DFT results

## monoclinic CGe$_2$Si$_6$Sn$_3$ (Cm)
DFT-PBEsol results
remark: doubtful: it includes the strain energy of another functional's geometry
energy of mixing from Si6CSn5 and Si6CGe5 in the Cm structure: 55.38 meV/atom

## monoclinic CGe$_4$Si$_6$Sn (Cm)
DFT-PBE results
remark: doubtful: the cell and its end members may not have kept one structure
energy of mixing from Si6CSn5 and Si6CGe5 in the Cm structure: 17.38 meV/atom